Relaxed structures from a DFT study of Cu substituting for Al at the coincidence interface of RhAl(110) with O-terminated α-quartz SiO2(0001)

They can include metastable forms and reference structures, such as a clean host or a free molecule. Learned potentials proposed many of the starting structures, and made any amorphous part.

A periodic cell (Al60CuO72Rh61Si30), relaxed in r2SCAN with the first 38 atoms held:
224
Lattice="0 8.4245 0 -14.8926 0 0 0.5693 0.2004 23.4122" pbc="T T T"
Al -10.177 3.389 0.026
Al -4.3 7.672 0.021
Rh -2.67 1.131 0.125
Al -13.15 7.569 0.123
Rh -14.691 1.071 0.217
Rh -8.863 1.084 0.192
Rh -11.723 1.167 0.22
Rh -5.828 1.233 0.186
Rh -11.788 5.259 0.218
Rh -14.634 5.407 0.199
Rh -8.808 5.444 0.193
Rh -5.75 5.397 0.224
Rh -2.781 5.425 0.198
Si -7.641 7.001 20.704
Si -2.621 7.114 20.727
Si -10.2 2.523 20.787
Si -0.187 2.791 20.788
Si -5.125 2.963 20.756
Si -12.622 6.789 20.821
O -1.437 8.027 21.31
O -3.936 3.695 21.536
O -11.61 2.44 21.59
O -14.025 6.661 21.62
O -8.972 6.839 21.62
O -6.437 7.47 21.654
O -1.427 2.673 21.831
O -6.325 2.757 21.832
O -9.073 2.814 21.922
O -14.063 3.468 21.922
O -3.625 6.866 21.979
O -11.574 7.216 22.04
Al -0.347 7.653 22.608
Al -12.498 3.417 22.828
Al -9.851 7.687 22.899
Al -3.614 3.521 23.243
Al -6.742 3.625 23.315
Al -0.682 3.595 23.274
Al -6.664 7.776 23.361
Al -1.285 1.239 2.148
Al -7.278 1.26 2.139
Al -4.255 1.268 2.085
Rh -2.768 3.339 2.112
Rh -14.689 3.364 2.128
Al -7.254 5.483 2.132
Al -1.294 5.469 2.12
Al -10.228 1.249 2.179
Al -13.203 1.258 2.174
Rh -11.708 3.345 2.184
Rh -8.721 3.375 2.162
Rh -5.758 3.371 2.156
Al -13.199 5.45 2.197
Al -10.233 5.477 2.172
Al -4.262 5.468 2.156
Rh -14.703 7.539 2.187
Rh -11.682 7.565 2.182
Rh -8.731 7.581 2.187
Rh -5.756 7.597 2.162
Rh -2.789 7.595 2.164
Rh -2.781 1.272 4.25
Al -13.199 3.359 4.223
Al -10.232 3.369 4.233
Al -7.233 3.375 4.228
Al -4.267 3.364 4.196
Al -1.277 3.362 4.186
Rh -2.777 5.463 4.245
Al -13.198 7.571 4.217
Al -7.256 7.587 4.223
Al -4.256 7.587 4.211
Al -1.295 7.57 4.226
Rh -14.687 1.247 4.252
Rh -11.709 1.255 4.286
Rh -8.732 1.284 4.283
Rh -5.756 1.268 4.255
Rh -14.694 5.473 4.271
Rh -11.708 5.481 4.282
Rh -8.726 5.478 4.279
Rh -5.757 5.49 4.266
Al -10.207 7.579 4.256
Rh -14.712 3.365 6.279
Rh -11.686 3.382 6.32
Rh -8.722 3.386 6.342
Rh -5.756 3.381 6.338
Rh -2.79 3.366 6.298
Rh -14.677 7.578 6.318
Rh -11.718 7.584 6.338
Rh -5.764 7.59 6.332
Rh -2.783 7.577 6.312
Al -13.188 1.287 6.408
Al -10.219 1.269 6.406
Al -7.239 1.269 6.391
Al -4.277 1.264 6.365
Al -1.283 1.25 6.353
Al -13.202 5.447 6.419
Al -10.221 5.483 6.397
Al -7.242 5.489 6.395
Al -4.264 5.477 6.369
Al -1.289 5.475 6.375
Rh -8.724 7.596 6.353
Rh -14.685 1.23 8.425
Rh -2.776 1.227 8.385
Al -1.27 3.34 8.357
Cu -13.226 3.368 8.384
Al -7.257 3.378 8.435
Al -4.268 3.366 8.428
Rh -8.717 5.509 8.447
Rh -2.796 5.477 8.398
Rh 0.187 5.488 8.438
Al -10.255 7.592 8.449
Al -4.32 7.577 8.432
Al -1.222 7.583 8.438
Rh -11.685 1.271 8.45
Rh -8.716 1.265 8.458
Rh -5.751 1.259 8.456
Al -10.224 3.378 8.465
Rh -11.695 5.477 8.466
Rh -5.755 5.496 8.473
Al -13.209 7.575 8.483
Al -7.222 7.606 8.52
Rh 0.077 3.404 10.333
Rh -11.735 3.28 10.376
Rh -8.704 3.341 10.39
Rh -5.743 3.302 10.406
Rh -2.796 3.428 10.362
Rh -11.748 7.547 10.412
Rh -8.785 7.537 10.407
Rh -2.748 7.479 10.351
Rh 0.188 7.443 10.519
Rh -5.696 7.599 10.549
Al -4.092 1.23 10.688
Al -13.291 1.267 10.693
Al -10.258 1.327 10.708
Rh -1.353 1.251 10.671
Al -13.207 5.409 10.738
Al -7.262 5.567 10.657
Al -1.319 5.401 10.836
Al -10.188 5.451 10.761
Al -7.186 1.261 10.903
Al -4.256 5.506 10.866
O -9.832 0.311 12.122
O -12.629 4.475 12.168
O -7.089 4.657 12.188
O -13.4 1.49 12.423
O -4.093 1.419 12.538
O -10.374 5.672 12.499
O -7.569 1.45 12.629
Al -4.003 3.25 12.646
Al -1.771 7.471 12.564
O -4.588 5.085 12.675
O -1.444 5.651 12.704
O -5.465 7.602 12.794
O -0.195 7.991 13.018
Si -8.752 0.595 13.321
Si -11.484 4.818 13.29
Si -6.06 4.817 13.406
Si -4.509 0.182 13.523
Si -13.956 0.568 13.6
O -2.556 3.369 13.558
O -10.751 3.516 13.92
Si -1.639 4.601 13.949
O -8.152 7.645 13.928
O -5.451 3.335 13.984
O -2.996 7.824 13.985
O -12.741 8.123 14.237
O -0.239 4.024 14.499
O -12.225 5.556 14.523
O -9.533 1.305 14.551
O -6.772 5.52 14.663
O 0.246 1.413 14.794
O -4.937 0.939 14.896
O -2.336 5.507 15.104
Si -10.289 2.591 15.151
Si -7.713 6.765 15.189
Si -12.645 6.902 15.287
Si -5.357 2.421 15.382
Si -0.18 2.767 15.528
Si -2.787 6.994 15.47
O -11.607 2.208 16.011
O -6.805 2.416 16.029
O -9.062 6.333 15.982
O -14.088 6.735 16.008
O -4.219 6.974 16.147
O -1.632 2.563 16.203
O -9.261 3.304 16.191
O -4.233 3.066 16.337
O -6.788 7.546 16.262
O -11.546 7.201 16.424
O -1.64 7.685 16.356
O -14.01 3.129 16.675
Si -7.918 3.019 17.038
Si -10.092 6.968 17.065
Si -0.262 7.221 17.108
Si -5.451 7.347 17.137
Si -12.526 2.808 17.191
Si -2.849 2.924 17.186
O -7.4 4.411 17.648
O -9.602 8.413 17.586
O -11.94 4.188 17.78
O -5.153 0.322 17.88
O 0.273 8.492 17.948
O -2.544 4.302 17.973
O -0.537 5.988 18.108
O -5.56 6.145 18.197
O -2.985 1.736 18.264
O -8.108 1.983 18.256
O -12.597 1.724 18.384
O -10.194 6.009 18.37
Si -8.858 0.682 18.836
Si -6.461 4.97 18.839
Si -4.046 0.755 18.983
Si -11.11 4.842 18.994
Si -1.424 4.939 18.954
Si -13.617 0.682 19.057
O -5.541 3.786 19.419
O -0.46 3.774 19.543
O -3.3 7.839 19.457
O -7.825 8.069 19.495
O -10.197 3.737 19.715
O -12.716 7.944 19.714
O -9.9 1.146 19.993
O -7.355 5.555 20.038
O -12.139 5.431 20.111
O 0.431 1.424 20.219
O -4.714 1.479 20.244
O -2.104 5.677 20.201

A periodic cell (Al60CuO72Rh61Si30), relaxed in r2SCAN with the first 38 atoms held:
224
Lattice="0 8.4245 0 -14.8926 0 0 0.5693 0.2004 23.4122" pbc="T T T"
Al -10.177 3.389 0.026
Al -4.3 7.672 0.021
Rh -2.67 1.131 0.125
Al -13.15 7.569 0.123
Rh -14.691 1.071 0.217
Rh -8.863 1.084 0.192
Rh -11.723 1.167 0.22
Rh -5.828 1.233 0.186
Rh -11.788 5.259 0.218
Rh -14.634 5.407 0.199
Rh -8.808 5.444 0.193
Rh -5.75 5.397 0.224
Rh -2.781 5.425 0.198
Si -7.641 7.001 20.704
Si -2.621 7.114 20.727
Si -10.2 2.523 20.787
Si -0.187 2.791 20.788
Si -5.125 2.963 20.756
Si -12.622 6.789 20.821
O -1.437 8.027 21.31
O -3.936 3.695 21.536
O -11.61 2.44 21.59
O -14.025 6.661 21.62
O -8.972 6.839 21.62
O -6.437 7.47 21.654
O -1.427 2.673 21.831
O -6.325 2.757 21.832
O -9.073 2.814 21.922
O -14.063 3.468 21.922
O -3.625 6.866 21.979
O -11.574 7.216 22.04
Al -0.347 7.653 22.608
Al -12.498 3.417 22.828
Al -9.851 7.687 22.899
Al -3.614 3.521 23.243
Al -6.742 3.625 23.315
Al -0.682 3.595 23.274
Al -6.664 7.776 23.361
Al -1.288 1.24 2.148
Al -7.276 1.261 2.14
Al -4.256 1.268 2.086
Rh -2.77 3.34 2.111
Rh -14.694 3.365 2.132
Al -7.252 5.484 2.134
Al -1.297 5.471 2.12
Al -13.204 1.261 2.174
Al -10.226 1.251 2.178
Rh -11.707 3.347 2.186
Rh -8.717 3.376 2.162
Rh -5.757 3.371 2.156
Al -13.2 5.45 2.197
Al -10.231 5.479 2.171
Al -4.263 5.469 2.156
Rh -14.704 7.542 2.191
Rh -11.683 7.567 2.185
Rh -8.73 7.582 2.187
Rh -5.756 7.597 2.159
Rh -2.79 7.596 2.161
Rh -2.784 1.27 4.247
Al -13.202 3.362 4.221
Al -10.224 3.372 4.229
Al -7.228 3.377 4.233
Al -4.269 3.365 4.2
Al -1.287 3.364 4.19
Rh -2.779 5.468 4.241
Al -13.199 7.574 4.215
Al -7.252 7.588 4.223
Al -4.259 7.588 4.214
Al -1.302 7.572 4.226
Rh -14.69 1.254 4.258
Rh -11.707 1.264 4.289
Rh -8.731 1.286 4.283
Rh -5.754 1.265 4.251
Rh -14.697 5.47 4.277
Rh -11.706 5.48 4.286
Rh -8.726 5.48 4.28
Rh -5.755 5.496 4.262
Al -10.203 7.582 4.255
Rh -14.682 3.369 6.313
Rh -11.707 3.381 6.341
Rh -8.739 3.389 6.346
Rh -5.775 3.385 6.312
Rh -2.764 3.367 6.28
Rh -14.683 7.581 6.323
Rh -11.712 7.589 6.343
Rh -5.761 7.592 6.328
Rh -2.791 7.579 6.308
Al -13.194 1.261 6.379
Al -10.212 1.274 6.403
Al -7.232 1.272 6.396
Al -4.287 1.294 6.391
Al -1.293 1.254 6.356
Al -13.199 5.48 6.388
Al -10.215 5.484 6.394
Al -7.235 5.49 6.399
Al -4.264 5.45 6.399
Al -1.302 5.476 6.377
Rh -8.721 7.598 6.353
Rh -14.668 1.247 8.424
Rh -2.768 1.217 8.389
Rh -11.704 1.283 8.44
Al -1.306 3.344 8.367
Al -13.211 3.375 8.427
Al -7.227 3.379 8.433
Cu -4.278 3.37 8.394
Rh -14.682 5.487 8.427
Rh -8.726 5.509 8.449
Rh -2.773 5.484 8.415
Al -10.235 7.595 8.443
Al -4.323 7.578 8.436
Al -1.253 7.588 8.429
Rh -8.729 1.271 8.458
Rh -5.764 1.256 8.472
Al -10.215 3.383 8.48
Rh -11.709 5.473 8.457
Rh -5.761 5.508 8.482
Al -13.211 7.581 8.475
Al -7.208 7.611 8.524
Rh 0.123 3.407 10.335
Rh -11.769 3.285 10.399
Rh -8.712 3.344 10.391
Rh -5.755 3.313 10.43
Rh -2.779 3.433 10.36
Rh -8.782 7.543 10.406
Rh -2.747 7.49 10.363
Rh -11.742 7.552 10.393
Rh 0.179 7.454 10.496
Rh -5.694 7.603 10.569
Al -13.301 1.242 10.717
Al -4.114 1.248 10.67
Al -10.252 1.321 10.691
Rh -1.366 1.263 10.667
Al -7.256 5.575 10.651
Al -1.327 5.402 10.826
Al -13.207 5.451 10.764
Al -10.183 5.465 10.763
Al -7.176 1.271 10.918
Al -4.262 5.5 10.851
O -9.843 0.319 12.12
O -12.633 4.491 12.18
O -7.064 4.626 12.164
O -13.374 1.487 12.444
O -4.082 1.418 12.53
O -10.361 5.659 12.505
O -7.58 1.453 12.64
Al -4.004 3.249 12.64
Al -1.764 7.466 12.567
O -4.579 5.088 12.674
O -1.428 5.65 12.699
O -5.464 7.606 12.801
O -0.197 8.005 13.022
Si -8.763 0.591 13.321
Si -11.475 4.814 13.298
Si -6.052 4.811 13.397
Si -4.499 0.184 13.519
O -2.551 3.369 13.544
Si -13.947 0.564 13.613
O -10.751 3.499 13.912
Si -1.632 4.598 13.941
O -8.161 7.638 13.918
O -5.443 3.333 13.983
O -2.99 7.821 13.984
O -12.739 8.104 14.242
O -0.234 4.014 14.493
O -12.206 5.544 14.542
O -9.544 1.289 14.559
O -6.784 5.513 14.643
O 0.263 1.408 14.813
O -4.923 0.941 14.894
O -2.327 5.504 15.098
Si -10.292 2.583 15.151
Si -7.715 6.761 15.179
Si -12.64 6.891 15.298
Si -5.351 2.42 15.381
Si -0.175 2.766 15.533
Si -2.781 6.989 15.467
O -11.611 2.212 16.013
O -6.8 2.413 16.027
O -9.059 6.332 15.981
O -14.084 6.722 16.014
O -4.213 6.965 16.145
O -1.63 2.563 16.2
O -9.258 3.299 16.185
O -6.78 7.539 16.247
O -4.231 3.07 16.337
O -11.544 7.2 16.436
O -1.635 7.681 16.354
O -14.011 3.139 16.682
Si -7.915 3.016 17.033
Si -10.086 6.968 17.068
Si -0.259 7.219 17.111
Si -5.448 7.344 17.13
Si -12.526 2.814 17.195
Si -2.846 2.924 17.186
O -7.398 4.41 17.644
O -9.596 8.413 17.586
O -11.936 4.193 17.78
O -5.15 0.319 17.873
O 0.279 8.494 17.944
O -2.54 4.303 17.971
O -0.535 5.992 18.116
O -5.562 6.145 18.193
O -2.984 1.735 18.261
O -8.106 1.984 18.254
O -12.597 1.729 18.387
O -10.185 6.009 18.374
Si -8.855 0.683 18.836
Si -6.462 4.97 18.836
Si -4.046 0.754 18.98
Si -11.105 4.845 18.995
Si -1.424 4.939 18.956
Si -13.616 0.683 19.057
O -5.542 3.788 19.42
O -0.459 3.774 19.544
O -3.3 7.839 19.456
O -7.823 8.072 19.497
O -10.195 3.738 19.716
O -12.715 7.945 19.714
O -9.899 1.147 19.991
O -7.357 5.556 20.034
O -12.137 5.432 20.111
O 0.428 1.424 20.218
O -4.716 1.479 20.238
O -2.107 5.675 20.203

A periodic cell (Al60CuO72Rh61Si30), relaxed in r2SCAN with the first 38 atoms held:
224
Lattice="0 8.4245 0 -14.8926 0 0 0.5693 0.2004 23.4122" pbc="T T T"
Al -10.177 3.389 0.026
Al -4.3 7.672 0.021
Rh -2.67 1.131 0.125
Al -13.15 7.569 0.123
Rh -14.691 1.071 0.217
Rh -8.863 1.084 0.192
Rh -11.723 1.167 0.22
Rh -5.828 1.233 0.186
Rh -11.788 5.259 0.218
Rh -14.634 5.407 0.199
Rh -8.808 5.444 0.193
Rh -5.75 5.397 0.224
Rh -2.781 5.425 0.198
Si -7.641 7.001 20.704
Si -2.621 7.114 20.727
Si -10.2 2.523 20.787
Si -0.187 2.791 20.788
Si -5.125 2.963 20.756
Si -12.622 6.789 20.821
O -1.437 8.027 21.31
O -3.936 3.695 21.536
O -11.61 2.44 21.59
O -14.025 6.661 21.62
O -8.972 6.839 21.62
O -6.437 7.47 21.654
O -1.427 2.673 21.831
O -6.325 2.757 21.832
O -9.073 2.814 21.922
O -14.063 3.468 21.922
O -3.625 6.866 21.979
O -11.574 7.216 22.04
Al -0.347 7.653 22.608
Al -12.498 3.417 22.828
Al -9.851 7.687 22.899
Al -3.614 3.521 23.243
Al -6.742 3.625 23.315
Al -0.682 3.595 23.274
Al -6.664 7.776 23.361
Al -1.29 1.238 2.144
Al -7.281 1.26 2.138
Al -4.259 1.268 2.084
Rh -2.773 3.339 2.112
Rh -14.694 3.364 2.128
Al -7.257 5.483 2.132
Al -1.299 5.469 2.119
Al -10.228 1.248 2.177
Al -13.205 1.259 2.171
Rh -11.71 3.345 2.185
Rh -8.722 3.375 2.162
Rh -5.763 3.371 2.158
Al -13.201 5.448 2.196
Al -10.234 5.476 2.171
Al -4.266 5.467 2.155
Rh -14.706 7.539 2.189
Rh -11.684 7.564 2.185
Rh -8.733 7.58 2.188
Rh -5.761 7.597 2.162
Rh -2.794 7.595 2.164
Rh -2.788 1.274 4.248
Al -13.206 3.358 4.22
Al -10.231 3.37 4.23
Al -7.239 3.375 4.232
Al -4.274 3.364 4.198
Al -1.287 3.362 4.184
Rh -2.783 5.462 4.245
Al -13.202 7.57 4.211
Al -7.261 7.587 4.225
Al -4.266 7.587 4.21
Al -1.305 7.569 4.221
Rh -14.695 1.252 4.25
Rh -11.71 1.26 4.287
Rh -8.737 1.284 4.285
Rh -5.763 1.269 4.257
Rh -14.701 5.466 4.273
Rh -11.71 5.474 4.287
Rh -8.732 5.476 4.284
Rh -5.764 5.489 4.269
Al -10.208 7.577 4.255
Al -1.296 1.255 6.348
Rh -14.696 3.361 6.306
Rh -11.715 3.374 6.34
Rh -5.766 3.382 6.344
Rh -2.791 3.367 6.299
Rh -14.689 7.577 6.312
Rh -11.719 7.583 6.338
Rh -5.773 7.592 6.335
Rh -2.794 7.579 6.307
Al -13.198 1.257 6.371
Al -10.222 1.269 6.405
Al -7.246 1.27 6.395
Al -4.289 1.266 6.364
Rh -8.741 3.386 6.351
Al -13.208 5.47 6.39
Al -10.228 5.478 6.404
Al -7.251 5.489 6.401
Al -4.275 5.477 6.368
Al -1.3 5.47 6.372
Rh -8.731 7.596 6.357
Rh -14.679 1.25 8.402
Rh -2.787 1.233 8.38
Rh -11.717 1.278 8.43
Al -1.297 3.34 8.38
Al -13.214 3.375 8.442
Al -7.27 3.38 8.448
Al -4.276 3.369 8.436
Rh -2.803 5.478 8.391
Rh 0.194 5.463 8.425
Al -4.33 7.579 8.437
Al -1.256 7.585 8.406
Rh -8.732 1.268 8.465
Rh -5.762 1.264 8.459
Al -10.237 3.369 8.494
Rh -11.705 5.46 8.458
Rh -8.733 5.509 8.457
Rh -5.766 5.495 8.476
Al -13.217 7.55 8.462
Al -10.251 7.593 8.454
Al -7.232 7.607 8.527
Rh -2.755 7.48 10.347
Rh -11.8 3.264 10.439
Rh -5.748 3.308 10.415
Rh -8.731 3.352 10.403
Rh 0.104 3.374 10.352
Rh -2.806 3.454 10.375
Rh -8.792 7.542 10.416
Rh 0.156 7.508 10.417
Rh -11.768 7.605 10.382
Rh -1.344 1.261 10.639
Rh -5.708 7.608 10.551
Al -13.343 1.232 10.743
Al -4.085 1.23 10.689
Al -10.283 1.309 10.688
Cu -13.31 5.433 10.739
Al -10.248 5.467 10.736
Al -7.274 5.569 10.662
Al -1.274 5.426 10.805
Al -7.196 1.272 10.915
Al -4.264 5.525 10.874
O -9.817 0.344 12.121
O -12.564 4.289 12.157
O -7.104 4.667 12.198
O -13.404 1.435 12.466
O -4.1 1.425 12.537
O -10.471 5.773 12.45
O -7.559 1.469 12.643
Al -1.742 7.498 12.56
Al -4.028 3.253 12.655
O -4.599 5.091 12.676
O -1.422 5.663 12.665
O -5.479 7.61 12.79
O -0.235 7.987 13.193
Si -8.751 0.622 13.332
Si -11.491 4.818 13.26
Si -6.069 4.828 13.411
Si -4.514 0.182 13.52
O -2.538 3.382 13.495
Si -13.955 0.553 13.676
O -10.619 3.615 13.926
Si -1.626 4.614 13.91
O -8.161 7.667 13.943
O -5.455 3.344 13.992
O -3.012 7.826 13.973
O -12.724 8.114 14.288
O -0.237 4.034 14.482
O -12.285 5.525 14.484
O -9.538 1.336 14.555
O -6.772 5.536 14.667
O -4.944 0.943 14.892
O 0.316 1.45 14.869
O -2.343 5.509 15.063
Si -10.276 2.637 15.151
Si -7.711 6.781 15.195
Si -12.653 6.86 15.294
Si -5.364 2.42 15.387
Si -0.17 2.807 15.546
Si -2.787 6.993 15.451
O -11.639 2.284 15.956
O -6.812 2.416 16.032
O -9.046 6.33 15.995
O -14.09 6.706 16.028
O -4.216 6.966 16.14
O -1.635 2.59 16.191
O -9.268 3.299 16.241
O -4.237 3.065 16.339
O -6.781 7.559 16.266
O -1.642 7.674 16.347
O -11.543 7.125 16.431
O -14.027 3.207 16.708
Si -7.913 3.014 17.058
Si -10.086 6.955 17.075
Si -0.269 7.215 17.11
Si -5.441 7.35 17.134
Si -12.535 2.839 17.177
Si -2.849 2.932 17.184
O -9.619 8.415 17.585
O -7.389 4.408 17.658
O -11.924 4.195 17.792
O -5.139 0.326 17.873
O 0.265 8.49 17.947
O -2.554 4.309 17.975
O -0.55 5.996 18.123
O -5.556 6.152 18.2
O -12.598 1.714 18.337
O -2.974 1.74 18.26
O -8.094 1.971 18.271
O -10.169 6.012 18.394
Si -8.865 0.676 18.835
Si -6.452 4.975 18.844
Si -13.613 0.684 19.041
Si -4.036 0.76 18.98
Si -11.096 4.847 19.004
Si -1.433 4.94 18.96
O -5.532 3.79 19.421
O -0.469 3.775 19.547
O -3.294 7.842 19.456
O -7.834 8.06 19.491
O -10.186 3.739 19.722
O -12.717 7.946 19.712
O -9.904 1.145 19.993
O -7.346 5.553 20.045
O -12.131 5.431 20.119
O 0.445 1.435 20.208
O -4.71 1.481 20.24
O -2.114 5.672 20.211

A periodic cell (Al60CuO72Rh61Si30), relaxed in r2SCAN with the first 38 atoms held:
224
Lattice="0 8.4245 0 -14.8926 0 0 0.5693 0.2004 23.4122" pbc="T T T"
Al -10.177 3.389 0.026
Al -4.3 7.672 0.021
Rh -2.67 1.131 0.125
Al -13.15 7.569 0.123
Rh -14.691 1.071 0.217
Rh -8.863 1.084 0.192
Rh -11.723 1.167 0.22
Rh -5.828 1.233 0.186
Rh -11.788 5.259 0.218
Rh -14.634 5.407 0.199
Rh -8.808 5.444 0.193
Rh -5.75 5.397 0.224
Rh -2.781 5.425 0.198
Si -7.641 7.001 20.704
Si -2.621 7.114 20.727
Si -10.2 2.523 20.787
Si -0.187 2.791 20.788
Si -5.125 2.963 20.756
Si -12.622 6.789 20.821
O -1.437 8.027 21.31
O -3.936 3.695 21.536
O -11.61 2.44 21.59
O -14.025 6.661 21.62
O -8.972 6.839 21.62
O -6.437 7.47 21.654
O -1.427 2.673 21.831
O -6.325 2.757 21.832
O -9.073 2.814 21.922
O -14.063 3.468 21.922
O -3.625 6.866 21.979
O -11.574 7.216 22.04
Al -0.347 7.653 22.608
Al -12.498 3.417 22.828
Al -9.851 7.687 22.899
Al -3.614 3.521 23.243
Al -6.742 3.625 23.315
Al -0.682 3.595 23.274
Al -6.664 7.776 23.361
Al -1.282 1.249 2.148
Al -7.271 1.269 2.139
Al -4.249 1.277 2.086
Rh -2.762 3.349 2.117
Rh -14.684 3.373 2.134
Al -7.247 5.491 2.132
Al -1.292 5.48 2.12
Al -13.199 1.27 2.173
Al -10.221 1.259 2.177
Rh -11.701 3.355 2.19
Rh -8.711 3.383 2.163
Rh -5.75 3.378 2.16
Al -13.194 5.459 2.198
Al -10.226 5.487 2.17
Al -4.257 5.476 2.158
Rh -14.698 7.549 2.195
Rh -11.676 7.575 2.186
Rh -8.723 7.589 2.189
Rh -5.748 7.604 2.164
Rh -2.783 7.603 2.169
Al -13.193 3.376 4.227
Al -10.213 3.386 4.23
Al -7.218 3.389 4.235
Al -4.257 3.377 4.203
Al -1.271 3.377 4.191
Al -13.188 7.588 4.215
Al -7.243 7.6 4.223
Al -4.246 7.6 4.216
Al -1.29 7.585 4.231
Rh -14.68 1.269 4.261
Rh -11.696 1.278 4.29
Rh -8.72 1.3 4.284
Rh -5.744 1.281 4.259
Rh -2.77 1.287 4.258
Rh -14.687 5.484 4.281
Rh -11.696 5.493 4.288
Rh -8.714 5.491 4.282
Rh -5.745 5.502 4.271
Rh -2.767 5.477 4.255
Al -10.193 7.595 4.254
Rh -14.68 3.39 6.324
Rh -11.69 3.401 6.343
Rh -5.735 3.4 6.348
Rh -2.767 3.382 6.31
Rh -14.669 7.601 6.327
Rh -11.697 7.61 6.343
Rh -5.75 7.605 6.334
Rh -2.768 7.599 6.329
Al -13.178 1.284 6.376
Al -10.196 1.294 6.402
Al -7.222 1.291 6.391
Al -4.264 1.284 6.371
Al -1.274 1.279 6.365
Rh -8.714 3.407 6.35
Al -13.185 5.499 6.389
Al -10.198 5.501 6.396
Al -7.222 5.505 6.404
Al -4.251 5.493 6.38
Al -1.281 5.492 6.383
Rh -8.708 7.616 6.353
Rh -14.646 1.281 8.421
Rh -11.683 1.311 8.44
Rh -5.736 1.28 8.447
Rh -2.769 1.272 8.412
Al -13.188 3.404 8.428
Al -1.28 3.367 8.425
Rh -14.667 5.513 8.436
Rh -2.766 5.491 8.405
Al -10.219 7.618 8.44
Al -4.31 7.596 8.436
Al -1.22 7.626 8.44
Rh -8.705 1.298 8.459
Al -10.191 3.408 8.488
Al -7.23 3.398 8.457
Al -4.23 3.396 8.471
Rh -11.689 5.499 8.454
Rh -8.704 5.529 8.456
Rh -5.737 5.513 8.483
Al -13.184 7.608 8.47
Al -7.206 7.629 8.519
Rh -2.738 7.493 10.348
Rh -11.744 3.328 10.401
Rh -5.718 3.321 10.407
Rh -8.692 3.371 10.415
Rh 0.182 3.43 10.352
Rh -2.712 3.514 10.435
Rh -11.716 7.582 10.392
Rh -8.77 7.573 10.402
Rh 0.224 7.518 10.482
Rh -5.692 7.634 10.548
Al -13.26 1.284 10.73
Al -4.079 1.268 10.666
Rh -1.304 1.276 10.669
Al -10.234 1.359 10.679
Al -7.241 5.607 10.678
Al -13.176 5.498 10.767
Al -10.165 5.497 10.764
Al -1.248 5.48 10.817
Al -7.169 1.289 10.925
Al -4.268 5.546 10.964
O -9.859 0.341 12.1
O -12.614 4.531 12.18
O -7.165 4.683 12.192
O -3.937 1.313 12.454
O -13.25 1.543 12.457
O -10.358 5.719 12.498
O -7.618 1.497 12.625
Cu -4.13 3.225 12.589
Al -1.746 7.556 12.569
O -4.671 5.16 12.708
O -1.29 5.785 12.673
O -5.521 7.661 12.76
O -2.226 3.365 13
O -0.19 8.173 12.951
Si -8.793 0.631 13.316
Si -11.457 4.863 13.301
Si -6.125 4.797 13.424
Si -4.502 0.191 13.479
Si -13.907 0.65 13.606
Si -1.59 4.589 13.77
O -10.715 3.563 13.915
O -8.19 7.694 13.93
O -3.014 7.776 13.952
O -5.667 3.371 14.106
O -12.756 8.13 14.248
O -9.596 1.32 14.54
O -0.236 4.107 14.521
O -12.193 5.584 14.543
O -6.833 5.58 14.642
O -4.932 0.964 14.837
O 0.302 1.495 14.797
O -2.491 5.364 14.907
Si -10.306 2.622 15.155
Si -7.747 6.808 15.186
Si -12.649 6.919 15.304
Si -5.412 2.411 15.394
Si -2.847 6.853 15.385
Si -0.196 2.832 15.52
O -11.654 2.275 15.983
O -9.097 6.368 15.979
O -14.09 6.722 16.008
O -6.811 2.275 16.149
O -1.675 2.576 16.12
O -4.268 6.902 16.086
O -9.258 3.284 16.208
O -4.264 3.053 16.336
O -1.677 7.501 16.286
O -6.816 7.57 16.272
O -11.572 7.237 16.456
O -14.065 3.177 16.71
Si -2.866 2.923 17.149
Si -7.924 2.99 17.072
Si -10.112 6.989 17.078
Si -0.293 7.172 17.091
Si -5.459 7.335 17.106
Si -12.573 2.823 17.189
O -7.388 4.398 17.636
O -9.615 8.428 17.609
O -5.108 0.304 17.838
O -11.97 4.178 17.813
O -2.538 4.3 17.94
O 0.196 8.47 17.933
O -0.517 5.959 18.122
O -2.962 1.738 18.241
O -5.569 6.154 18.192
O -12.644 1.684 18.331
O -8.163 2.02 18.336
O -10.21 6.009 18.37
Si -6.464 4.973 18.83
Si -8.879 0.685 18.866
Si -1.437 4.926 18.949
Si -13.666 0.657 19.027
Si -4.029 0.759 18.958
Si -11.115 4.839 19.002
O -5.541 3.802 19.43
O -0.475 3.767 19.548
O -3.289 7.85 19.459
O -7.829 8.079 19.508
O -10.195 3.732 19.713
O -12.757 7.922 19.692
O -9.929 1.122 20.028
O -7.365 5.559 20.027
O -12.127 5.425 20.136
O 0.421 1.423 20.206
O -4.713 1.489 20.211
O -2.121 5.673 20.191
